Computed values

Task: estimate the HSE06 hybrid DFT result for AuCuO4Rb10Te2 in I4/mmm, no. 139 (remark: doubtful: it includes the strain energy of another functional's geometry).
Answer: alloy formation enthalpy from the P4/mmm parent compounds Rb5CuO2Te and Rb5AuO2Te 0.663 meV/atom